DFT results

With r2SCAN, we obtain for orthorhombic Al₄Ga₃ [Immm, No. 71] a CIE 1976 lightness of 97, a CIELAB red-green coordinate a* of 0.00, a CIELAB b* of 0.00 and a C* value in CIELAB color space of 0.00.
With r2SCAN, we obtain for rhombohedral CuYF₆ [R3̄, No. 148] a first-order pressure coefficient of the electronic gap of -22.9 meV/GPa, a calculated V(dE_g/dV) of 0.40 eV, a calculated hydrostatic deformation potential of the lowest direct gap (dE/d ln V) of 0.36 eV, a d ln M/d ln V of -0.02 and a bulk modulus of elasticity of 17.3 GPa.
Calculations on orthorhombic VTiSi [Pnma, No. 62] with r2SCAN yield a G-modulus of 101 GPa, a modulus of elasticity of 254 GPa, a Poisson coefficient of 0.25, a mass per unit volume of 4.91 g/cm^3, a bulk modulus of elasticity of 171 GPa and an AU of 0.68.
Calculations on monoclinic InBa₅Te₆ [C2/m, No. 12] with r2SCAN+rVV10 yield a cell volume per atom of 41.3 A^3/atom.
Calculations on K3TiBr6 [P21/c] with r2SCAN+U+rVV10 yield a magnetic moment per atom of 0.10 μB/atom.
With r2SCAN, we obtain for rhombohedral VTaC₂ [R3̄m, No. 166] an interband part of Im ε(ω) at a photon energy of 0.5 eV of 61, an interband part of Im ε(ω) at a photon energy of 0.75 eV of 71, an interband part of Im ε(ω) at a photon energy of 1 eV of 47, an interband part of Im ε(ω) at a photon energy of 1.25 eV of 32, an interband part of Im ε(ω) at a photon energy of 1.5 eV of 20 and an interband part of Im ε(ω) at a photon energy of 2 eV of 14.
With HSE06, we obtain for monoclinic HoDyRb₂Te₄ [P2/m, No. 10] (remark: 4f levels left out) a calculated energy gap of 1.94 eV.
Calculations on Sc2ZrNiCu2In3 [Amm2] with r2SCAN yield a 3d-projected electron count per Cu site in the occupied bands of 9.7, an occupied Cu 3d band center relative to the Fermi level of -3.39 eV, a 5s-projected electron count per In site in the occupied bands of 1.2, an occupied In 5s band center relative to the Fermi level of -6.10 eV, a 5p-projected electron count per In site in the occupied bands of 2.6 and an occupied In 5p band center relative to the Fermi level of -2.72 eV.
With r2SCAN, we obtain for orthorhombic Al₃MnV₁₂ [Pmmm, No. 47] a cell volume per atom of 13.5 A^3/atom.
With r2SCAN, we obtain for Ba2Au2Al6Si3 [I4mm] an interband part of Im ε(ω) at a photon energy of 3 eV of 18 and an interband part of Im ε(ω) at a photon energy of 5 eV of 7.4.
With r2SCAN, we obtain for triclinic EuCsTe₃O₈ [P1̄, No. 2] a m*h (11° off [101̄]) of 4.7 m0, a hole effective mass at 15° from the normal to the ac plane of 7.4 m0 and a hole band mass in a direction inclined at 20° to [100] of 11 m0.
Calculations on tetragonal Ag₄I₃Br [I4̄2m, No. 121] with r2SCAN+rVV10 shifted to the HSE06 gap yield a calculated absorption onset relative to the band gap of 0.02 eV, a direct absorption edge (α = 10 μm⁻¹) of 3.92 eV, a direct optical absorption coefficient α at λ = 589 nm of 0.00 per μm and a maximum theoretical PV efficiency for a 0.5-micrometer-thick absorber (direct absorption only) of 12.9 %.
With r2SCAN, we obtain for tetragonal Sn₃Ir₄ScSr₂ [P4̄m2, No. 115] a calculated fundamental gap including spin–orbit effects of 0.00 eV.
Calculations on orthorhombic Bi₆In₂Ba₅ [Pbam, No. 55] with r2SCAN+rVV10 yield a ⟨V_Bader⟩(Ba) of 30.4 Å3, a ⟨V_Bader⟩(In) of 30.2 Å3 and a ⟨V_Bader⟩(Bi) of 51.0 Å3.
With r2SCAN, we obtain for monoclinic Zn₂AuAg₂ [C2/m, No. 12] a dNN(Au–Zn) of 2.61 angstrom and a dNN(Ag–Zn) of 2.68 angstrom.
Calculations on orthorhombic SnCuY₂ [Amm2, No. 38] with r2SCAN yield a free-carrier plasma energy without interband screening of 2.51 eV, a minimum Drude plasma frequency over polarization directions of 1.84 eV, a lowest plasmon energy of 13.08 eV, a quasi-static Q_LSPR (−ε1/ε2) at 633 nm of 0.15, a solar-weighted absorptance of an optically thick sample of 51 % and a visible transmittance T_vis at a film thickness of 10 nm of 37 %.
Calculations on monoclinic Au₂CuFrS₂ [C2/m, No. 12] with r2SCAN+rVV10 yield a conduction-band effective mass along b of 0.22 m0, an effective mass mn* for electrons 21° away from [101] of 0.29 m0 and an effective mass mn* for electrons 9° away from [101̄] of 1.2 m0.
With r2SCAN, we obtain for tetragonal Sn₄PtRh₃Sr₂ [P4̄m2, No. 115] an electronic DOS at the Fermi energy of 0.71 per eV per atom.
Calculations on tetragonal AuHfSc₂N [P4/mmm, No. 123] with r2SCAN yield a CIE 1976 lightness of 74, a CIELAB red-green coordinate a* of -4, a CIELAB b* of -7 and a C* value in CIELAB color space of 8.
With r2SCAN, we obtain for orthorhombic IrCoHf [Imma, No. 74] a 5d-projected electron count per Hf site in the occupied bands of 3.1, an occupied Hf 5d band center relative to the Fermi level of -2.99 eV, a 3d-projected electron count per Co site in the occupied bands of 7.7, an occupied Co 3d band center relative to the Fermi level of -2.79 eV, a 5d-projected electron count per Ir site in the occupied bands of 7.9 and an occupied Ir 5d band center relative to the Fermi level of -3.70 eV.
Calculations on TlCr5Se8 [C2/m] with r2SCAN+SOC yield a magnetocrystalline anisotropy K of 0.086 MJ/m³, an anisotropy energy E_ani of 0.033 meV per magnetic atom and a spin magnetization of 0.57 T.
With HSE06, we obtain for orthorhombic SmSeCl [Pmmn, No. 59] (remark: 4f levels left out) a calculated energy gap of 3.20 eV.
With r2SCAN, we obtain for tetragonal ZnVTi₂N [P4/mmm, No. 123] a (ρλ)_max (worst transport axis) of 71.5 ×10⁻¹⁶ Ω m².
With HSE06, we obtain for tetragonal CrCoCuO₄ [P4₁22, No. 91] a size of the largest magnetic moment inside any chromium atomic sphere of 2.43 μ_B and a size of the largest magnetic moment inside any copper atomic sphere of 0.74 μ_B.